We ran r²SCAN on a Zn atom (bonded to 3 O; to 4 O without the defect; 1.80 Å from the defect) at an O vacancy holding one H (charge -1; as H on metal; the missing O was bonded to 2 In and 2 Zn; nearest metals In at 1.7 Å, Zn at 1.8 Å, In at 2.1 Å, Zn at 2.3 Å and Ga at 3.4 Å) in reduced-density amorphous InGaZnO4 (ρ = 5.24 g cm⁻³) (remark: such values missed their lab check; a learned potential made the glass; it may ionize in a larger cell; metals trap two of the electrons, and in HSE06 such forms are almost never as stable as charge +1; the sign means little, as η is near 1) and found that its zinc-67 quadrupolar coupling C_Q is 26.4 MHz and its quadrupolar asymmetry parameter ηQ is 0.90.
When the reaction Co(cyclo[CCHCHCHCH])(CO)2* → Co(CO)2* + cyclo[CCHCHCHCH]* on Al/Co-terminated CoAl(110) is calculated with harmonic transition-state theory on optB88-vdW//rev-vdW-DF2 (remark: the same calculation in rev-vdW-DF2 missed its lab check on barriers; no saddle, and the path may rise further), the log10 of the rate constant of the forward reaction in s⁻¹ at 200 °C is -0.6, the log10 of the rate constant of the forward reaction in s⁻¹ at 300 °C is 1.9, the log10 of the rate constant of the forward reaction in s⁻¹ at 400 °C is 3.7 and the lg(k_rev/s⁻¹) at 300 °C, site-normalised, unit coverages is 6.4.
When polar orthorhombic (Pca21) Hf0.5Zr0.5O2 with Y on 6.25% of the cation sites, Ti on 3.12% of the cation sites and compensating vacancies on 1.56% of the O sites (stress-free, one quasi-random Zr15Hf14Y2TiO63 cell, uniform polarization reversal through the tetragonal structure) is calculated with PBEsol (remark: the same calculation in r2SCAN+rVV10 missed its lab check; real films switch at far lower fields), the intrinsic coercive field from max. dE/dP along the path, forward switching is 9.5 MV/cm and the Ec,int from the path's maximum slope, backward direction is 10.0 MV/cm.
When a Si atom (bonded to H and 3 C) of intact adsorbed SiHMe3 on bare NiSi(010), in the setting Pnma, whose b is the shortest axis (coverage 0.89 per nm²) is calculated with RPBE ΔSCF on r2SCAN+rVV10 geometries (remark: not checked against measurements; the thin slab distorts; the surface is metastable, as it has a lower form), the core-level Si 2p3/2 binding-energy shift (relative to Si bonded to H and 3 C in gaseous SiHMe3, after adding the adsorbate-free surface's work function) is -0.94 eV.
We ran transition-state theory with Eckart tunneling on ωB97M-V//ωB97X-D3(BJ) on the gas-phase reaction of TaCl5 with HN(CH3)2 to form Ta(N(CH3)2)Cl4 by proton transfer and HCl elimination (remark: this method missed its lab check on rates; the pair may be trapped as a complex) and found that its log10 of the high-pressure-limit rate constant (cm³ molecule⁻¹ s⁻¹) at 100 °C is -19.6, its log10 of the high-pressure-limit rate constant (cm³ molecule⁻¹ s⁻¹) at 200 °C is -18.5, its log10 of the high-pressure-limit rate constant (cm³ molecule⁻¹ s⁻¹) at 300 °C is -17.7 and its log10 of the high-pressure-limit rate constant (cm³ molecule⁻¹ s⁻¹) at 400 °C is -17.1.
We ran r²SCAN on an In atom (bonded to 6 O; 3.24 Å from the defect) at an O vacancy (charge +2; the missing O was bonded to 3 In; nearest metals In at 2.0 Å, In at 2.3 Å, In at 2.7 Å, In at 3.2 Å and In at 3.3 Å) in amorphous oxide of In and Zn in the atomic ratio 5:1 (remark: not checked against measurements; a learned potential made the glass; without the cell's charged background, about 0.2 eV higher per unit of positive charge; with the core hole its sign may differ) and found that its initial-state chemical shift of the In 1s binding energy from its mean in the defect-free film is -0.19 eV and its defect-induced initial-state shift in the In 1s binding energy of the same atom is 0.24 eV.
When the association complex formed by Ti(CH3)Cl3 and BH3 in the gas phase before they exchange ligands to yield TiHCl3 and BH2CH3 (singlet state) is calculated with PW6B95-D3(BJ)//ωB97X-D3(BJ) (remark: not checked against measurements), the ΔH_298 with respect to the isolated reactants is -73.0 kJ/mol.
We ran r2SCAN+rVV10 on adsorbed atomic Cl on clean monoclinic ZrO2(-111) (0.75/nm² coverage) and found that its q_ads (Bader, net) is -0.71 e, its vacuum level shift upon adsorption is 0.29 eV and its absolute Hirshfeld spin moment of the adsorbate is 0.00 μB.
We ran B2GP-PLYP-D3(BJ)//ωB97X-D3(BJ) on the gas-phase dissociative ionization e⁻ + Nb(NtBu)H2 → Nb(NtBu)H⁺ + H + 2 e⁻ (remark: not checked against measurements) and found that its reaction threshold energy from thermochemistry at 0 K is 9.41 eV.
We ran PBEsol ΔSCF on r2SCAN geometries on an N atom (bonded to 5 Ta at 2.13 to 2.34 Å and 1 Hf at 2.63 Å; in the electrode's outer plane) in a stack of amorphous HfO2 capacitor with TaN(001) electrodes (remark: atoms' shifts narrowly missed their lab check; one small model of the interface) and found that its Fermi-level-referenced N 1s binding energy (calibrated with one measured line) is 398.11 eV, its N 1s binding energy shift relative to the average peak position in the electrode interior is -0.05 eV, its initial-state shift ΔEB of the N 1s level relative to its mean in the interior of the electrode is -0.09 eV and its final-state component of the N 1s CLS (vs. mean line in the electrode interior) is 0.04 eV.
We ran r2SCAN+rVV10 on Sn(NMe2)4 adsorbed on hydroxylated monoclinic HfO2(-111), with 2.3 terminal OH, 2.3 bridging OH and 2.3 H2O per nm² (coverage 0.76 per nm², reacted: SnC8H25N4 (with H from the surface, on Hf and O)) (remark: not checked against measurements; other products may be lower) and found that its reactive chemisorption energy, gas-phase reference (negative = exothermic) is -2.80 eV.
When the reaction Mo(NMe2)4 → C8H23MoN4* + H* (by C-H scission; Mo(NMe2)4 = tetrakis(dimethylamido)molybdenum) on bare W(110) slab (1.13 nm² of surface per supercell) is calculated with r2SCAN+rVV10 (remark: this method missed its lab check on barriers; other bonds change too), the ETS − E(separated reactants) is -4.39 eV.
When the band of the antisymmetric C-H stretch of CH3 bonded to Si (6 modes per cell) at the reacting site after the step Si-H* + SiMe3(NMe2) → Si-SiMe3* + HNMe2 on H/Si0.5Ge0.5(100)-(2×1) with two H per dimer (one on each atom) (computational cell 1.2 nm² in area) is calculated with r2SCAN+rVV10 (remark: one random arrangement of the alloy; the product may have lower forms), the average length of the stretching bonds is 1.094 Å and the bond-projected interatomic force constant in Cartesian coordinates is 30.1 eV/Å².
We ran rev-vdW-DF2//r2SCAN+rVV10 on the reaction O-H* + MoO2Cl2 → O-MoO2Cl* + HCl at a full inhibitor layer of 3-hexyne (bound by hexyne + H* → C6H11*; 2.7 per nm²), less one molecule per cell, on amorphous TiO2 with 4.1 OH/nm² (1.46 nm² of surface per supercell) (remark: not checked against measurements; an unconfirmed saddle; one patch of a glass that a learned potential made) and found that its ETS − E(separated reactants) is -0.68 eV, its energy barrier with respect to the adsorbed state is 0.05 eV and its transition-state energy difference between the inhibited and uninhibited surfaces (inhibited − uninhibited, each at its best site) is -0.07 eV.
We ran ωB97M-V//r2SCAN+rVV10 with a CCSD(T) cluster correction on the reaction O-Zr(C5H5)(NMe2)2* + H2O + H2O → O-Zr(C5H5)(NMe2)(OH)* + HNMe2 + H2O (co-reactant's ligand exchange; following O-H* + ZrCp(NMe2)3 → O-Zr(C5H5)(NMe2)2* + HNMe2; the grafted Zr is bonded to one O of the surface) on α-cristobalite SiO2(101) with 4.9 single silanols per nm² (1.63 nm² cell) (remark: r2SCAN+rVV10 missed its lab check on barriers; a higher saddle may lie on the way) and found that its activation energy with respect to the adsorbed reactant is 0.72 eV, its saddle-point energy relative to the separated reactants is -0.49 eV, its Eb,rev referenced to the adsorbed products is 0.99 eV and its overall reaction barrier, maximum energy rise from any state to a subsequent state, including product desorption is 1.09 eV.
When the reaction star-C4* → CCC* + C* on Al-terminated γ-TiAl(110) (star-C4: three bare carbon atoms around a fourth) is calculated with optB88-vdW//rev-vdW-DF2 (remark: the same calculation in rev-vdW-DF2 missed its lab check), the barrier height from the adsorbed reactant to the transition state is 1.04 eV.
When the reaction MoO2Cl2 → MoO2Cl2* (between the inhibitors) at a full inhibitor layer of butanoic acid (bound by nPrCOOH → C4H7O* + O* + ½ H2; 3.9 per nm²) on bare Mo(110) (1.54 nm² cell) is calculated with rev-vdW-DF2//r2SCAN+rVV10 (remark: not checked against measurements; a lower path may exist; the inhibitors move aside, over an unknown barrier; the top may be a constrained point on the way into the layer), the ETS − E(separated reactants) is -0.17 eV and the energy barrier with respect to the adsorbed state is 0.72 eV.
We ran r2SCAN+rVV10 on octafluorocyclobutane adsorbed on Ge(100)-(2×1), with one Cl on each dimer atom (coverage 0.78 per nm², intact) and found that its shortest adsorbate-surface F(ads)···Cl(surf) contact (non-bonded) is 3.27 Å.
We ran optB88-vdW//rev-vdW-DF2 on Al(N(CH3)2)2(Me-amd)/IrAl(110) (Al/Ir-terminated) (Me-amd: N,N'-dimethylacetamidinate) (remark: the same calculation in rev-vdW-DF2 missed its lab check on binding energies) and found that its harmonic free energy of adsorption at 10 Pa and 200 °C is -1.06 eV, its harmonic free energy of adsorption at 10 Pa and 300 °C is -0.66 eV and its harmonic free energy of adsorption at 10 Pa and 400 °C is -0.27 eV.
When rutile TiO2 with 2 Ti replaced by In and 1 by Mo in a supercell of 8 formula units (energetically preferred among the configurations studied, no residual stress, space group No. 44 (Imm2), a ≤ b (ideal rutile host axes), monodomain at 0 K with strain held fixed) is calculated with r2SCAN+rVV10 with PBEsol's Born charges and ε∞ (remark: this method missed its lab check; the cell is polar, so this may be a frozen ferroelectric's response; undoped rutile TiO2 comes out much too soft), the differential permittivity along b averaged over fields from −1 to +1 MV/cm is 57.1, the induced polarisation along the b axis at 1 MV/cm, in the stiffer sense is 4.96 μC/cm2, the energy stored per unit volume in a 1 MV/cm field along the stiffer of the ±b directions is 2.40 J/cm³, the induced polarization ΔP at E = 1 MV/cm in the more polarizable sense of b is 4.98 μC/cm2 and the charged energy density for a b-axis field of 1 MV/cm with the dielectrically softer polarity is 2.40 J/cm³.
We ran PBE0-D4//rev-vdW-DF2 on Os(C5H5)2 in the solid state (molecular crystal, space group Pnma, 4 formula units per primitive cell, hypothetical packing copied from the Ru analogue) (remark: the same calculation in rev-vdW-DF2 missed its lab check on differences between like compounds) and found that its static energy of sublimation ΔE_sub, phonons and molecular vibrations excluded is 88.4 kJ/mol, its sublimation enthalpy ΔH_sub at 298 K is 82.1 kJ/mol and its D4 term of the sublimation energy excluding zero-point and thermal effects is 89.5 kJ/mol.
When a shorted PbTiO3 FeCAP (P4mm phase, (001) orientation) with RuO2-terminated SrRuO3(001) on both sides (13 cation planes with PbO outermost, SrRuO3 (Pm-3m perovskite) strained to the film's in-plane cell, sharp-interface monodomain model) is calculated with RPBE on r2SCAN+rVV10 geometries (remark: not checked against measurements; a band edge is near the Fermi level in r2SCAN+rVV10, so carriers may spill into the film), the out-of-plane electric field in the film (negative when opposite to the polarization) is -4.1 MV/cm.
When tetrakis(ethylmethylamido)hafnium adsorbed on bare Pt(111) slab (1.07 nm² of surface per supercell) is calculated with transition-state theory on rev-vdW-DF2//r2SCAN+rVV10 (remark: this method missed its lab check on desorption; crowded by its periodic images; its electronic state is in doubt), the activation energy of non-dissociative desorption at 250 °C (Arrhenius) is 3.33 eV, the log10(k_des/s⁻¹) for molecular desorption at 150 °C is -16.0, the log10(k_des/s⁻¹) for molecular desorption at 250 °C is -8.4, the log10(k_des/s⁻¹) for molecular desorption at 350 °C is -3.2 and the log10(k_des/s⁻¹) for molecular desorption at 450 °C is 0.5.
When the entrance-channel complex of the gas-phase MoO2Cl2 + N2H4 → MoO2(NH2NH)Cl + HCl protolysis (singlet state) is calculated with PBE0-D3(BJ)//ωB97X-D3(BJ) (remark: not checked against measurements), the ΔH_298 with respect to the isolated reactants is -83.4 kJ/mol.